Relaxed structures from a DFT study of interstitial O near the interface of SiO2 on the polar faces of GaN

They can include metastable forms and reference structures, such as a clean host or a free molecule. Learned potentials proposed many of the starting structures, and made any amorphous part.

A periodic cell (Ga79H6N75O74Si33, charge +2), relaxed in r2SCAN:
267
Lattice="11.4786 0 0 -0.4415 11.4701 0 0.483 -0.349 25.1699" pbc="T T T"
N 2.302 8.863 0.437
N 8.462 7.221 0.51
N 4.6 11.129 0.6
N 9.383 4.201 0.708
N 6.253 4.904 0.747
N 3.227 5.752 0.721
N 0.118 6.496 0.718
N 5.414 8.029 0.684
N 10.712 9.578 0.832
N 7.726 10.367 0.842
N 1.893 0.477 0.853
N 10.318 1.203 0.909
N 7.201 1.943 0.895
N 1.013 3.489 0.853
N 4.112 2.741 0.957
Ga 10.255 7.751 1.25
Ga 4.075 9.363 1.209
Ga 3.726 0.899 1.337
Ga 8.021 5.454 1.267
Ga 1.879 7.079 1.259
Ga 7.203 8.563 1.319
Ga 1.03 10.106 1.317
Ga 6.766 0.128 1.375
Ga 8.983 2.449 1.433
Ga 2.766 4.015 1.435
Ga 11.124 4.758 1.36
Ga 5.001 6.226 1.371
Ga 0.568 1.723 1.493
Ga 5.884 3.206 1.516
Ga 9.457 10.904 1.49
N 4.097 9.335 3.219
N 6.758 0.139 3.341
N 3.688 0.911 3.325
N 11.15 4.745 3.327
N 8.065 5.518 3.265
N 4.991 6.275 3.318
N 1.901 7.064 3.251
N 10.255 7.795 3.251
N 7.195 8.553 3.282
N 1.026 10.088 3.285
N 0.588 1.7 3.418
N 8.956 2.46 3.391
N 5.875 3.212 3.434
N 2.772 3.997 3.372
N 9.421 10.863 3.421
Ga 1.922 0.398 3.949
Ga 3.22 5.791 3.946
Ga 0.125 6.543 3.904
Ga 8.513 7.282 3.942
Ga 5.42 8.068 3.922
Ga 2.356 8.83 3.924
Ga 10.747 9.557 3.946
Ga 10.293 1.189 4.015
Ga 7.196 1.916 4.003
Ga 4.092 2.697 3.994
Ga 1.004 3.494 3.994
Ga 9.381 4.26 3.965
Ga 6.322 5.016 3.979
Ga 7.639 10.331 3.966
Ga 4.552 11.096 3.951
N 1.907 0.411 5.905
N 7.18 1.933 5.944
N 4.088 2.716 5.949
N 1.001 3.488 5.933
N 9.378 4.271 5.926
N 6.313 5.024 5.933
N 3.232 5.787 5.901
N 0.131 6.548 5.889
N 8.515 7.301 5.918
N 5.434 8.068 5.904
N 2.361 8.843 5.893
N 10.753 9.581 5.911
N 7.636 10.34 5.929
N 4.554 11.109 5.921
N 10.29 1.187 5.964
Ga 3.664 0.915 6.545
Ga 8.943 2.475 6.534
Ga 2.761 4.014 6.545
Ga 11.156 4.76 6.536
Ga 1.908 7.059 6.511
Ga 10.28 7.815 6.547
Ga 1.035 10.111 6.548
Ga 9.41 10.849 6.534
Ga 6.761 0.148 6.572
Ga 0.599 1.692 6.553
Ga 5.869 3.236 6.552
Ga 8.058 5.535 6.6
Ga 4.99 6.291 6.572
Ga 7.192 8.569 6.579
Ga 4.12 9.334 6.569
N 6.776 0.154 8.537
N 3.664 0.925 8.5
N 0.611 1.683 8.51
N 8.926 2.48 8.461
N 5.86 3.247 8.502
N 2.728 4.029 8.492
N 11.152 4.748 8.489
N 4.992 6.285 8.545
N 1.923 7.064 8.457
N 10.285 7.835 8.533
N 4.136 9.335 8.548
N 1.055 10.132 8.518
N 9.424 10.846 8.486
N 8.041 5.541 8.578
N 7.203 8.57 8.561
Ga 10.272 1.203 9.016
Ga 0.165 6.534 9.041
Ga 7.178 1.966 9.142
Ga 4.068 2.746 9.053
Ga 9.383 4.239 9.134
Ga 2.344 8.823 9.133
Ga 10.78 9.629 9.14
Ga 4.557 11.15 9.135
Ga 1.931 0.433 9.215
Ga 0.987 3.468 9.17
Ga 3.219 5.785 9.17
Ga 8.538 7.311 9.202
Ga 5.453 8.04 9.216
Ga 7.679 10.356 9.19
Ga 6.27 4.996 9.25
N 10.228 1.216 10.895
N 3.99 2.787 10.934
N 0.226 6.515 10.942
N 7.134 1.977 11.093
N 9.367 4.213 11.054
N 3.221 5.774 11.11
N 2.355 8.825 11.088
N 10.892 9.686 11.133
N 4.542 11.172 11.124
N 0.909 3.428 11.163
N 8.257 7.211 11.226
N 5.413 8.057 11.228
N 7.741 10.364 11.152
N 1.967 0.476 11.281
N 6.192 4.941 11.268
Ga 4.1 9.375 11.495
Ga 6.8 0.193 11.735
Ga 0.435 1.594 11.7
Ga 8.927 2.431 11.704
Ga 5.71 3.12 11.745
Ga 11.112 4.796 11.68
Ga 10.737 7.903 11.654
Ga 9.532 10.95 11.697
Ga 3.769 1.089 11.766
Ga 2.707 3.997 11.761
Ga 7.979 5.347 11.828
Ga 1.947 7.015 11.809
Ga 1.165 10.154 11.918
Ga 4.911 6.264 11.98
Ga 7.118 8.688 11.965
O 9.115 7.625 12.365
O 10.982 0.309 13.178
O 4.848 2.054 13.197
H 2.683 3.966 13.297
H 1.649 7.01 13.314
O 11.034 5.412 13.367
O 6.654 0.002 13.491
O 9.009 1.995 13.457
O 8.358 5.119 13.546
O 1.418 9.724 13.649
O 7.081 8.982 13.738
O 4.777 6.29 13.793
Si 9.852 0.891 14.28
Si 9.752 5.351 14.336
Si 6.991 10.437 14.449
O 8.501 11.067 14.696
Si 4.906 2.447 14.812
O 3.18 8.064 14.832
O 6.072 3.589 14.873
Si 2.366 9.464 14.927
O 3.511 10.63 14.916
Si 3.904 6.639 15.118
O 3.434 2.972 15.225
O 9.69 6.722 15.218
O 9.921 4.116 15.339
O 2.725 5.505 15.299
O 10.62 1.567 15.522
O 5.278 1.229 15.783
O 0.909 3.488 15.781
O 6.057 10.357 15.776
Si 2.424 4.034 15.927
O 7.414 5.751 15.992
Si 4.635 11.104 16.002
Si 10.854 3.073 16.11
Si 6.803 4.237 16.186
O 1.532 9.492 16.289
Si 8.582 6.849 16.389
O 4.757 6.742 16.524
O 8.234 8.432 16.598
O 7.852 3.173 16.794
O 10.507 9.822 16.85
O 5.615 4.409 17.281
O 2.694 4.095 17.492
Si 0.496 9.549 17.508
Si 9.025 9.567 17.469
O 4.077 10.776 17.477
O 10.331 3.097 17.656
O 8.12 10.899 17.675
Si 5.277 5.897 17.845
O 9.144 6.376 17.836
Si 8.763 3.081 18.146
O 0.533 8.139 18.321
O 0.925 10.764 18.51
O 6.624 6.396 18.644
O 8.449 1.722 18.938
Si 2.765 4.838 18.909
O 4.085 5.787 18.927
Si 4.801 -0.233 19.008
Si 7.955 0.192 18.995
Si 8.15 5.916 19.04
O 9.361 9.094 18.99
O 6.365 0.114 19.081
O 8.335 4.305 19.13
O 1.463 5.76 19.156
O 3.984 1.141 19.29
Si 0.99 7.242 19.593
O 2.873 3.62 19.945
Si 1.149 -0.185 20.039
O 3.947 10.021 20.016
O 1.622 1.345 20.288
Si 3.088 2.065 20.279
O 2.262 7.963 20.285
Si 9.406 10.024 20.328
O 8.074 10.929 20.337
O 8.604 6.583 20.436
O 10.63 11.078 20.402
O 11.24 7.046 20.65
Si 2.808 9.33 20.947
O 1.582 10.38 21.056
Si 9.779 7.309 21.28
O 9.521 8.899 21.468
O 3.903 2.169 21.676
O 5.419 0.072 22.31
O 3.231 8.953 22.484
Si 4.814 1.48 22.785
O 9.665 6.724 22.821
O 5.728 8.963 23.399
O 4.926 4.467 23.507
O 11.082 4.567 23.548
O 1.114 7.645 23.515
O 9.765 2.22 23.641
O 6.017 2.269 23.555
O 8.379 4.419 23.633
O 2.33 5.036 23.57
O 1.134 1.211 23.743
O 6.98 6.556 23.659
O 7.794 -0.239 23.811
O 4.29 6.902 23.79
O 8.321 8.637 23.821
Si 2.27 8.709 23.782
Ga 5.61 10.699 23.776
O 9.925 10.652 23.827
O 3.726 0.971 23.942
Ga 0.76 5.896 23.913
Si 8.539 7.051 23.93
O 1.601 10.197 23.892
Si 9.801 3.764 24.048
Ga 6.624 4.049 23.958
Ga 10.866 0.894 24.092
Si 3.776 5.385 24.092
Si 5.744 7.562 24.078
Si 8.456 10.17 24.234
Si 2.308 0.273 24.259
H 7.672 1.561 25.038
H 1.504 3.09 24.998
H 11.142 9.35 24.985
H 4.677 2.422 25.112

A periodic cell (Ga79H6N75O74Si33, charge +2), relaxed in r2SCAN:
267
Lattice="11.4786 0 0 -0.4415 11.4701 0 0.483 -0.349 25.1699" pbc="T T T"
N 2.28 8.854 0.444
N 8.44 7.208 0.496
N 4.572 11.113 0.609
N 9.358 4.19 0.709
N 3.201 5.74 0.724
N 0.097 6.486 0.718
N 5.387 8.013 0.688
N 6.228 4.89 0.752
N 10.688 9.565 0.832
N 7.699 10.349 0.841
N 1.866 0.464 0.857
N 10.291 1.191 0.915
N 7.173 1.927 0.9
N 0.987 3.475 0.859
N 4.082 2.727 0.968
Ga 10.228 7.738 1.248
Ga 4.049 9.347 1.221
Ga 3.697 0.884 1.346
Ga 7.994 5.445 1.265
Ga 1.854 7.068 1.266
Ga 7.178 8.545 1.319
Ga 1.004 10.091 1.325
Ga 6.739 0.11 1.381
Ga 8.953 2.438 1.432
Ga 2.738 4.005 1.443
Ga 11.099 4.748 1.362
Ga 4.973 6.211 1.377
Ga 0.542 1.708 1.5
Ga 5.856 3.191 1.519
Ga 9.43 10.887 1.49
N 10.226 7.773 3.248
N 4.065 9.31 3.231
N 6.728 0.114 3.345
N 3.658 0.886 3.332
N 11.123 4.725 3.328
N 8.034 5.498 3.265
N 4.959 6.255 3.323
N 1.871 7.044 3.258
N 7.164 8.53 3.282
N 0.998 10.062 3.292
N 0.561 1.675 3.426
N 8.926 2.437 3.391
N 5.845 3.19 3.437
N 2.744 3.979 3.382
N 9.393 10.836 3.419
Ga 0.095 6.525 3.909
Ga 8.485 7.262 3.943
Ga 5.391 8.046 3.932
Ga 2.324 8.806 3.946
Ga 1.893 0.368 3.96
Ga 10.262 1.161 4.011
Ga 7.164 1.892 4.003
Ga 4.063 2.672 3.997
Ga 0.974 3.474 3.997
Ga 9.351 4.24 3.963
Ga 6.289 4.995 3.981
Ga 3.189 5.775 3.958
Ga 10.717 9.532 3.954
Ga 7.61 10.306 3.971
Ga 4.521 11.071 3.961
N 1.879 0.361 5.915
N 7.146 1.9 5.941
N 0.975 3.454 5.937
N 9.349 4.239 5.922
N 6.275 4.996 5.934
N 3.199 5.766 5.915
N 0.1 6.519 5.891
N 8.486 7.274 5.915
N 5.402 8.038 5.915
N 2.323 8.804 5.92
N 10.723 9.541 5.918
N 7.607 10.309 5.931
N 4.52 11.071 5.931
N 10.259 1.145 5.955
N 4.061 2.678 5.95
Ga 0.568 1.647 6.537
Ga 8.914 2.436 6.518
Ga 2.741 3.986 6.54
Ga 11.127 4.736 6.535
Ga 1.863 7.024 6.548
Ga 9.384 10.808 6.545
Ga 6.727 0.114 6.574
Ga 3.63 0.878 6.558
Ga 5.839 3.208 6.556
Ga 8.023 5.508 6.589
Ga 4.956 6.264 6.591
Ga 10.246 7.779 6.569
Ga 7.161 8.538 6.587
Ga 4.083 9.297 6.59
Ga 0.992 10.068 6.585
N 8.899 2.422 8.439
N 6.737 0.113 8.534
N 3.628 0.879 8.512
N 0.584 1.618 8.481
N 5.838 3.213 8.504
N 2.731 3.992 8.478
N 11.134 4.708 8.489
N 1.867 7.01 8.506
N 10.239 7.779 8.547
N 9.403 10.794 8.497
N 8.005 5.505 8.552
N 4.959 6.252 8.571
N 7.17 8.539 8.561
N 4.093 9.288 8.572
N 0.997 10.069 8.567
Ga 10.249 1.155 9.009
Ga 7.149 1.923 9.13
Ga 4.05 2.702 9.059
Ga 0.99 3.402 9.098
Ga 9.342 4.192 9.077
Ga 0.102 6.497 9.116
Ga 4.522 11.105 9.147
Ga 1.893 0.377 9.232
Ga 3.184 5.744 9.198
Ga 8.476 7.266 9.228
Ga 5.433 8.011 9.236
Ga 2.304 8.772 9.176
Ga 10.721 9.551 9.212
Ga 7.65 10.325 9.187
Ga 6.252 4.962 9.257
N 10.219 1.181 10.886
N 4.009 2.735 10.942
N 0.972 3.328 11.038
N 9.331 4.17 10.977
N 7.115 1.931 11.073
N 0.091 6.472 11.064
N 2.328 8.749 11.135
N 7.721 10.353 11.138
N 4.512 11.117 11.136
N 3.181 5.734 11.151
N 8.465 7.257 11.241
N 1.926 0.383 11.284
N 6.227 4.94 11.283
N 5.452 8.033 11.257
N 10.765 9.524 11.261
Ga 11.13 4.629 11.512
Ga 4.086 9.312 11.527
Ga 6.776 0.149 11.715
Ga 0.43 1.556 11.7
Ga 8.904 2.412 11.655
Ga 5.727 3.099 11.748
Ga 10.264 7.708 11.692
Ga 9.506 10.937 11.714
Ga 3.741 1.033 11.754
Ga 2.694 3.931 11.755
Ga 8.047 5.401 11.779
Ga 1.842 6.964 11.846
Ga 7.219 8.624 11.938
Ga 1.08 10.04 11.941
Ga 4.905 6.24 11.974
O 10.959 0.401 13.198
O 4.902 2.06 13.211
H 2.657 3.801 13.286
O 11.167 4.441 13.298
O 8.926 2.06 13.432
H 1.62 6.893 13.374
O 6.658 -0.113 13.466
O 8.492 5.04 13.502
O 7.379 8.992 13.717
O 1.452 9.8 13.683
O 4.83 6.322 13.792
Si 9.967 5.082 14.116
O 10.343 6.767 14.077
Si 9.828 1.022 14.274
Si 7.087 10.423 14.448
Si 4.997 2.47 14.813
O 6.152 3.636 14.844
O 3.198 8.098 14.782
O 8.517 11.193 14.757
Si 2.404 9.509 14.94
O 3.562 10.659 14.956
Si 3.937 6.686 15.093
O 9.636 7.525 15.071
O 3.54 3.001 15.279
O 2.778 5.535 15.285
O 10.56 1.827 15.463
O 10.097 4.544 15.609
O 5.41 1.241 15.763
O 7.53 5.877 15.831
O 6.118 10.312 15.752
O 1.004 3.525 15.876
Si 2.525 4.072 15.953
Si 4.728 11.119 16
Si 6.906 4.353 16.104
Si 10.924 3.243 16.178
Si 8.586 7.024 16.318
O 1.582 9.508 16.314
O 4.788 6.837 16.498
O 7.976 3.316 16.728
O 8.207 8.578 16.654
O 10.549 9.899 16.872
O 5.748 4.55 17.221
O 2.833 4.189 17.507
Si 0.539 9.59 17.524
Si 9.063 9.694 17.501
O 4.19 10.824 17.492
O 10.395 3.162 17.714
O 9.221 6.487 17.709
O 8.184 11.04 17.708
Si 5.352 6.014 17.807
Si 8.809 3.194 18.134
O 0.547 8.174 18.33
O 6.718 6.558 18.538
O 0.983 10.797 18.529
O 8.429 1.863 18.942
Si 2.879 4.921 18.928
O 4.204 5.87 18.933
Si 8.232 6.058 18.949
Si 4.871 -0.183 19.028
Si 8.01 0.311 19.037
O 9.398 9.206 19.014
O 6.428 0.174 19.146
O 8.386 4.45 19.072
O 1.569 5.833 19.178
O 4.043 1.188 19.294
Si 1.039 7.301 19.607
Si 1.221 -0.103 20.044
O 2.992 3.697 19.956
O 4.013 10.064 20.027
O 1.668 1.443 20.236
Si 3.15 2.129 20.273
O 8.671 6.721 20.345
O 2.284 8.066 20.288
Si 9.472 10.12 20.361
O 8.167 11.067 20.372
O 10.712 11.151 20.434
O 11.29 7.087 20.663
Si 2.861 9.41 20.969
O 1.68 10.512 21.08
Si 9.822 7.38 21.271
O 9.591 8.972 21.482
O 3.92 2.191 21.694
O 5.394 0.064 22.324
O 3.24 8.987 22.506
Si 4.804 1.475 22.807
O 9.636 6.739 22.78
O 5.72 8.953 23.407
O 4.907 4.461 23.511
O 11.05 4.581 23.548
O 1.119 7.633 23.5
O 9.747 2.222 23.637
O 6.006 2.253 23.588
O 8.356 4.424 23.634
O 2.31 5.018 23.571
O 1.109 1.204 23.748
O 6.957 6.553 23.651
O 7.768 -0.246 23.816
O 4.261 6.897 23.792
O 8.311 8.633 23.805
Si 2.261 8.707 23.787
Ga 5.584 10.687 23.787
O 9.899 10.653 23.835
O 3.697 0.968 23.947
Ga 0.749 5.89 23.916
Si 8.519 7.045 23.91
O 1.569 10.186 23.898
Si 9.777 3.765 24.048
Ga 6.601 4.037 23.967
Ga 10.84 0.894 24.098
Si 3.755 5.375 24.095
Si 5.719 7.55 24.082
Si 8.43 10.163 24.235
Si 2.282 0.263 24.262
H 7.636 1.543 25.043
H 1.48 3.075 25.004
H 11.12 9.34 24.985
H 4.644 2.409 25.122

A periodic cell (Ga79H6N75O74Si33, charge +1, net moment 1 μB), relaxed in r2SCAN:
267
Lattice="11.4786 0 0 -0.4415 11.4701 0 0.483 -0.349 25.1699" pbc="T T T"
N 2.309 8.839 0.435
N 8.465 7.194 0.506
N 4.601 11.107 0.6
N 9.389 4.176 0.698
N 6.255 4.875 0.743
N 3.228 5.726 0.718
N 0.125 6.473 0.718
N 5.415 8.005 0.686
N 1.898 0.455 0.844
N 1.018 3.462 0.847
N 10.718 9.556 0.824
N 7.729 10.346 0.841
N 10.323 1.179 0.904
N 7.205 1.918 0.891
N 4.117 2.716 0.963
Ga 10.26 7.728 1.25
Ga 4.079 9.341 1.214
Ga 3.728 0.876 1.345
Ga 8.021 5.424 1.262
Ga 1.887 7.055 1.264
Ga 7.204 8.54 1.32
Ga 1.038 10.083 1.314
Ga 6.766 0.106 1.377
Ga 8.985 2.424 1.429
Ga 2.77 3.989 1.435
Ga 11.129 4.732 1.359
Ga 5.004 6.195 1.369
Ga 0.573 1.697 1.494
Ga 5.889 3.179 1.518
Ga 9.463 10.88 1.49
N 10.261 7.769 3.245
N 4.101 9.31 3.221
N 6.764 0.112 3.341
N 3.69 0.883 3.33
N 11.157 4.717 3.32
N 8.07 5.488 3.255
N 4.995 6.25 3.313
N 1.907 7.041 3.25
N 7.2 8.528 3.276
N 1.032 10.063 3.282
N 0.595 1.672 3.418
N 8.963 2.431 3.384
N 5.88 3.183 3.434
N 2.777 3.973 3.371
N 9.429 10.837 3.417
Ga 3.225 5.768 3.944
Ga 0.131 6.516 3.899
Ga 8.517 7.253 3.929
Ga 5.425 8.043 3.917
Ga 2.359 8.808 3.928
Ga 10.753 9.532 3.944
Ga 1.924 0.37 3.956
Ga 10.299 1.164 4.012
Ga 7.203 1.892 3.999
Ga 4.096 2.674 3.991
Ga 1.01 3.469 3.992
Ga 9.386 4.233 3.957
Ga 6.326 4.99 3.971
Ga 7.646 10.306 3.962
Ga 4.557 11.071 3.952
N 1.913 0.373 5.918
N 7.193 1.903 5.94
N 4.096 2.687 5.946
N 1.012 3.457 5.93
N 9.388 4.235 5.914
N 6.318 4.994 5.923
N 3.239 5.763 5.898
N 0.143 6.514 5.881
N 8.52 7.265 5.899
N 5.444 8.042 5.898
N 2.367 8.817 5.9
N 10.763 9.547 5.909
N 7.652 10.311 5.923
N 4.565 11.078 5.923
N 10.303 1.156 5.963
Ga 3.675 0.887 6.536
Ga 0.609 1.664 6.548
Ga 8.956 2.441 6.528
Ga 5.88 3.205 6.54
Ga 2.771 3.99 6.54
Ga 11.162 4.727 6.528
Ga 1.915 7.031 6.515
Ga 10.283 7.774 6.529
Ga 9.427 10.817 6.532
Ga 6.777 0.117 6.56
Ga 8.068 5.497 6.581
Ga 4.998 6.263 6.562
Ga 7.209 8.535 6.567
Ga 4.131 9.3 6.566
Ga 1.036 10.072 6.563
N 6.795 0.122 8.525
N 3.678 0.897 8.494
N 0.628 1.66 8.517
N 8.945 2.436 8.462
N 5.876 3.212 8.492
N 2.748 4.008 8.486
N 11.161 4.711 8.482
N 5.004 6.262 8.534
N 1.933 7.043 8.463
N 10.274 7.774 8.497
N 7.23 8.541 8.543
N 9.452 10.814 8.489
N 8.049 5.487 8.55
N 4.152 9.301 8.555
N 1.041 10.086 8.564
Ga 10.292 1.17 9.021
Ga 4.082 2.726 9.042
Ga 0.165 6.514 9.037
Ga 7.191 1.932 9.126
Ga 1.011 3.456 9.146
Ga 9.389 4.201 9.117
Ga 2.365 8.791 9.146
Ga 10.748 9.523 9.141
Ga 4.577 11.124 9.111
Ga 1.946 0.405 9.182
Ga 6.279 4.969 9.219
Ga 3.23 5.768 9.177
Ga 8.53 7.251 9.209
Ga 5.493 8.01 9.197
Ga 7.702 10.326 9.167
N 10.272 1.246 10.912
N 4.032 2.771 10.925
N 0.215 6.489 10.919
N 7.156 1.941 11.088
N 9.374 4.188 11.062
N 3.236 5.773 11.113
N 2.44 8.816 11.146
N 10.935 9.776 11.141
N 7.797 10.35 11.127
N 4.582 11.152 11.095
N 0.969 3.415 11.172
N 6.208 4.936 11.243
N 8.49 7.183 11.181
N 5.538 8.032 11.223
N 2.016 0.467 11.289
Ga 4.223 9.34 11.47
Ga 11.148 4.744 11.583
Ga 6.841 0.143 11.707
Ga 3.826 1.072 11.729
Ga 0.497 1.598 11.654
Ga 8.937 2.421 11.687
Ga 5.75 3.11 11.709
Ga 9.537 10.995 11.703
Ga 2.766 3.994 11.781
Ga 7.993 5.384 11.756
Ga 1.894 6.992 11.842
Ga 1.225 10.121 11.784
Ga 4.93 6.267 11.95
Ga 10.269 7.272 11.885
Ga 7.336 8.588 11.899
O 10.427 9.024 12.368
O 10.687 5.821 13.138
O 10.976 0.263 13.242
O 4.884 2.01 13.195
H 2.76 3.889 13.303
O 8.947 1.924 13.44
O 6.192 11.246 13.439
O 8.182 5.198 13.546
O 7.357 8.865 13.702
O 4.769 6.363 13.78
O 1.316 9.855 13.758
H 0.44 10.141 14.083
Si 9.814 0.866 14.286
Si 9.576 5.437 14.289
Si 7.058 10.294 14.406
Si 4.931 2.39 14.799
O 3 7.981 14.818
O 8.48 11.056 14.758
O 6.027 3.599 14.87
O 3.548 10.545 14.923
Si 2.391 9.435 15.04
O 10.054 4.131 15.064
Si 3.868 6.603 15.09
O 9.597 6.746 15.249
O 3.469 2.853 15.316
O 2.759 5.415 15.27
O 10.557 1.583 15.53
O 5.391 1.148 15.717
O 0.935 3.427 15.715
O 6.082 10.19 15.717
Si 2.451 3.96 15.925
Si 10.856 3.107 16.011
O 7.325 5.818 15.999
Si 4.728 11.036 15.972
Si 6.737 4.29 16.161
O 1.495 9.567 16.332
Si 8.492 6.904 16.414
O 4.687 6.776 16.515
O 8.185 8.489 16.627
O 7.854 3.274 16.726
O 10.483 9.844 16.824
O 5.56 4.439 17.27
O 10.306 3.262 17.54
O 2.616 4.088 17.5
Si 8.998 9.626 17.47
O 4.158 10.755 17.454
Si 0.439 9.563 17.555
O 8.085 10.947 17.661
Si 5.213 5.927 17.835
O 9.075 6.423 17.844
Si 8.756 3.165 18.081
O 0.497 8.12 18.29
O 6.557 6.424 18.643
O 0.858 10.766 18.559
O 8.48 1.783 18.849
Si 2.717 4.83 18.915
O 4.019 5.805 18.909
Si 4.815 -0.228 18.997
Si 7.955 0.266 18.981
Si 8.085 5.952 19.047
O 9.384 9.187 18.987
O 6.365 0.193 19.095
O 8.292 4.342 19.104
O 3.945 1.118 19.247
O 1.415 5.752 19.184
Si 0.954 7.248 19.592
O 2.879 3.617 19.945
O 3.961 10.003 19.977
Si 1.153 -0.167 20.099
O 2.229 7.994 20.236
O 1.63 1.363 20.314
Si 3.111 2.062 20.285
O 8.092 11.022 20.321
O 8.548 6.62 20.432
Si 9.398 10.08 20.356
O 10.644 11.099 20.499
O 11.187 7.091 20.628
Si 2.829 9.326 20.939
O 1.627 10.403 21.068
Si 9.731 7.333 21.284
O 9.453 8.921 21.461
O 3.978 2.16 21.639
O 5.351 0.009 22.321
O 3.241 8.889 22.45
Si 4.845 1.454 22.791
O 9.638 6.72 22.801
O 5.729 8.94 23.4
O 4.923 4.444 23.506
O 11.066 4.58 23.533
O 1.121 7.632 23.509
O 6.062 2.216 23.552
O 9.79 2.21 23.614
O 8.371 4.396 23.631
O 2.332 5.021 23.56
O 1.129 1.166 23.721
O 6.972 6.541 23.653
O 7.797 -0.268 23.795
O 4.278 6.89 23.799
O 8.325 8.614 23.827
Si 2.298 8.677 23.777
O 9.922 10.63 23.817
Ga 5.61 10.681 23.771
O 3.707 1.028 23.938
Ga 0.77 5.88 23.926
Si 8.526 7.027 23.937
O 1.668 10.183 23.869
Si 9.8 3.751 24.041
Ga 6.611 3.983 23.958
Ga 10.865 0.873 24.097
Si 3.782 5.361 24.09
Si 5.737 7.541 24.084
Si 8.455 10.149 24.238
Si 2.325 0.264 24.252
H 7.66 1.537 25.034
H 1.512 3.063 24.993
H 11.146 9.327 24.977
H 4.674 2.39 25.117
